Computed values

Calculations on an atomically thin sheet of Br2Co with MS2 yield a conduction band minimum below the vacuum level of 5.00 eV.